{"compound": "SrZnO2", "space_group": "Pnma", "method": "r²SCAN, averaged at 300 K, over all directions", "average hole effective mass [m0]": 2.22}
{"compound": "calcium lead selenide CaPb3Se4", "space_group": "Cmmm, No. 65", "method": "r²SCAN, averaged at 300 K, over all directions", "average hole effective mass [m0]": 0.17}